Computed values

Crystal; Space group; System; Method; Remark; Result
ordered In0.5Ga0.5P; P3m1; (0001) in-plane biaxial strain of +1.2%; DFT (PBEsol); -; perpendicular strain ε_⊥ along the (0001) normal -0.548 %
Ag2CuSn; Pmn21; -; SevenNet-0 (machine-learned potential); without LO-TO splitting; highest optical phonon frequency at Γ 160 1/cm
Cu2CdGeO4; P-3m1; -; DFT (PBE); -; formation energy from the elements -0.72 eV/atom
WRe2SnTe8; Pm; at 4 GPa; PBE+D3(BJ); -; density of states N(E) averaged over approximately E_F ± 0.4 eV 0.558 states/eV per atom
Ag3Hg; Pm-3m; on the lattice of Ti3Hg; DFT (PBEsol); -; "C44 52.71 GPa; ν (Hill average) 0.386; aggregate compressional wave velocity V_P 3.762 km/s; polycrystalline transverse sound velocity 1.623 km/s; Debye temperature from elastic wave velocities 212.5 K"
Ca2TiMnO6; P4/mmm; at 12 gigapascals; DFT-LDA; "not the ground state; doubtful"; "density of states N(E) averaged over approximately E_F ± 0.2 eV 0.103 states/eV per atom; spin polarisation in the vicinity of the Fermi level 74.70 %"
ordered NiGa0.4Al0.6; P4/mmm; -; r2SCAN meta-GGA; -; calculated E_gap 0.00 eV
Fe3Ni; Pm-3m; -; DFT-LDA; doubtful; calculated E_gap 0.00 eV